Calculated properties

## single Ru atom adsorbed on Mo(100)
RPBE results
remark: the same calculation in r2SCAN+rVV10 missed its lab check on barriers
E_a for hopping along the fast-diffusion direction: 1.071 eV
hopping barrier in the direction with the second-lowest diffusion barrier: 1.074 eV
adatom–surface atom exchange barrier, E_ex: 1.148 eV

## bare Cu(111) surface, reaction RuO4 → RuO3* + O* at a full inhibitor layer of 1-hexyne (bound by BuCCH → C6H9* + ½ H2; 6.1 per nm²), less one molecule per cell,, 1.48 nm² cell
optB88-vdW//r2SCAN+rVV10 results
remark: not checked against measurements
energy of the adsorbed products relative to the separated reactants: -2.42 eV